amorphous 2:1:3 indium-gallium-zinc oxide, In atom (bonded to 5 O; 3.03 Å from the defect) at interstitial H (charge +1; as a hydroxyl; nearest metals Zn at 2.5 Å, In at 2.7 Å, In at 2.7 Å, In at 2.7 Å and Zn at 2.9 Å)
functional: r2SCAN
remark: such values missed their lab check, which had only other elements; a learned potential made the glass; includes a lasting rearrangement of the glass
¹¹⁵In quadrupole coupling C_Q (eQV_zz/h): 230 MHz
asymmetry ηQ of the quadrupole coupling tensor: 0.83